## Zr$_4$InAlC$_2$ (space group P$\bar{6}$m2, No. 187)
SevenNet-0 (machine-learned potential) results
elastic constant C44: 44.48 GPa

## CsKI2 (space group P-3m1)
MACE-MPA-0 (machine-learned potential) results
elastic constant C44: 6.44 GPa
Poisson's ratio (Hill average): 0.269
longitudinal speed of sound in a polycrystal: 2.238 km/s
transverse speed of sound in a polycrystal: 1.258 km/s
elastic Debye temperature: 111.0 K

## HfTi$_2$MoN$_4$ (space group P3m1, No. 156)
PET-MAD-S 1.6 (machine-learned potential) results
elastic constant C44: 152.9 GPa

## SnSi$_5$ (space group P3m1, No. 156)
PET-OMat-S (machine-learned potential) results
elastic constant C44: 41.44 GPa
Poisson's ratio (Hill average): 0.235
Vickers hardness (empirical estimate): 7.155 GPa
longitudinal speed of sound in a polycrystal: 6.575 km/s
transverse speed of sound in a polycrystal: 3.871 km/s
elastic Debye temperature: 451.2 K

## PtGeAs (space group F-43m)
DFT-PBE results
elastic constant C44: 20.93 GPa
Poisson's ratio (Hill average): 0.402
longitudinal speed of sound in a polycrystal: 3.937 km/s
transverse speed of sound in a polycrystal: 1.592 km/s
elastic Debye temperature: 200.3 K

## AgNiAl$_2$ (space group R3m, No. 160)
PET-OMat-S (machine-learned potential) results
elastic constant C44: 41.38 GPa
Poisson's ratio (Hill average): 0.334
longitudinal speed of sound in a polycrystal: 5.053 km/s
transverse speed of sound in a polycrystal: 2.522 km/s
elastic Debye temperature: 341.6 K

## GeSi$_2$ (space group I$\bar{4}$m2, No. 119)
GFN1-xTB (tight binding) results
elastic constant C44: 50.89 GPa
Poisson's ratio (Hill average): 0.279
Vickers hardness (empirical estimate): 6.266 GPa
longitudinal speed of sound in a polycrystal: 6.572 km/s
transverse speed of sound in a polycrystal: 3.638 km/s
elastic Debye temperature: 425.9 K

## Zr$_4$AlSn (space group P$\bar{6}$m2, No. 187)
PET-OMAD-S (machine-learned potential) results
elastic constant C44: 45.93 GPa
Poisson's ratio (Hill average): 0.292
longitudinal speed of sound in a polycrystal: 5.031 km/s
transverse speed of sound in a polycrystal: 2.727 km/s
elastic Debye temperature: 329.9 K

## HfMoN$_2$ (space group P3m1, No. 156)
MACE-MPA-0 (machine-learned potential) results
elastic constant C44: 126.6 GPa
Poisson's ratio (Hill average): 0.300
longitudinal speed of sound in a polycrystal: 6.707 km/s
transverse speed of sound in a polycrystal: 3.586 km/s
elastic Debye temperature: 535.9 K

## VMoTe$_2$ (space group P$\bar{3}$m1, No. 164)
MACE-MPA-0 (machine-learned potential) results
elastic constant C44: 65.31 GPa
Poisson's ratio (Hill average): 0.306
longitudinal speed of sound in a polycrystal: 4.068 km/s
transverse speed of sound in a polycrystal: 2.151 km/s
elastic Debye temperature: 257.0 K

## In$_6$P$_5$N (space group P31m, No. 157)
MACE-MPA-0 (machine-learned potential) results
elastic constant C44: 24.46 GPa
Poisson's ratio (Hill average): 0.327
Vickers hardness (empirical estimate): 4.215 GPa
longitudinal speed of sound in a polycrystal: 4.712 km/s
transverse speed of sound in a polycrystal: 2.389 km/s
elastic Debye temperature: 275.4 K

## RbAu3NI (space group P3m1)
PET-OMAD-S (machine-learned potential) results
elastic constant C44: 9.73 GPa